Simulation summary

| Formula | System | Theory | ⁶⁹Ga quadrupole coupling constant [MHz] | Spin density integrated over the atom's Voronoi cell [electrons] |
|---|---|---|---|---|
| α-gallium nitride | Ga vacancy, charge -1, spin 1, about Cs symmetry, nucleus: Ga with 4 N at 1.86 to 1.97 Å, 3.87 Å from the atom with the most spin | DD-PBE0 on HSE06 geometries | -26.8 | -0.002 |